[r2SCAN] amorphous multicomponent oxide with In, Ga and Zn cations in a mole ratio of 3:1:1, O atom (bonded to 1 In, 2 Ga and 1 Zn; to 1 In and 2 Ga without the defect; 2.42 Å from the defect) at an O vacancy holding two H (charge 0; as two H on metals; the missing O was bonded to 2 In and 1 Ga; nearest metals In at 1.8 Å, Ga at 2.0 Å, In at 2.9 Å, Zn at 3.1 Å and In at 3.3 Å) (remark: not checked against measurements; a learned potential made the glass; includes a lasting rearrangement of the glass; with the core hole its sign may differ): initial-state O 1s binding-energy shift (relative to its element's mean in the defect-free film) = -0.16 eV, initial-state O 1s binding-energy shift (relative to the same atom without the defect) = 0.17 eV
[r2SCAN] amorphous In-Zn mixed oxide with a molar In-to-Zn ratio of 5:1, O atom (bonded to 4 In; 3.14 Å from the defect) at an O vacancy (charge 0; the missing O was bonded to 1 In and 2 Zn; nearest metals Zn at 1.6 Å, Zn at 1.6 Å, In at 1.8 Å, In at 3.1 Å and In at 3.6 Å) (remark: not checked against measurements; a learned potential made the glass; with the core hole its sign may differ): initial-state O 1s binding-energy shift (relative to its element's mean in the defect-free film) = 0.18 eV, initial-state O 1s binding-energy shift (relative to the same atom without the defect) = -0.11 eV
[r2SCAN] amorphous In-Ga-Zn oxide (In:Ga:Zn = 2:3:1), O atom (bonded to 1 In and 2 Ga; 2.30 Å from the defect) at interstitial H (charge +1; as a hydroxyl; nearest metals Ga at 2.4 Å, In at 2.5 Å, Ga at 2.5 Å, Ga at 2.8 Å and Ga at 3.0 Å) (remark: not checked against measurements; a learned potential made the glass; includes a lasting rearrangement of the glass; without the cell's charged background, about 0.2 eV higher per unit of positive charge; with the core hole its sign may differ): initial-state O 1s binding-energy shift (relative to its element's mean in the defect-free film) = -0.33 eV, initial-state O 1s binding-energy shift (relative to the same atom without the defect) = -0.06 eV
[r2SCAN] amorphous multicomponent oxide with In, Ga and Zn cations in a mole ratio of 2:1:2, O atom (bonded to 2 In, 1 Ga and 1 Zn; 3.23 Å from the defect) at interstitial H (charge +1; as a hydroxyl; nearest metals Zn at 2.5 Å, Zn at 2.6 Å, In at 2.8 Å, In at 2.8 Å and In at 3.2 Å) (remark: not checked against measurements; a learned potential made the glass; includes a lasting rearrangement of the glass; without the cell's charged background, about 0.2 eV higher per unit of positive charge; with the core hole its sign may differ): initial-state O 1s binding-energy shift (relative to its element's mean in the defect-free film) = 0.05 eV, initial-state O 1s binding-energy shift (relative to the same atom without the defect) = 0.03 eV